Simulation summary

crystal  space group  theory  bulk modulus [GPa]
triclinic Nb2O2I3Br  P1  rVV10  34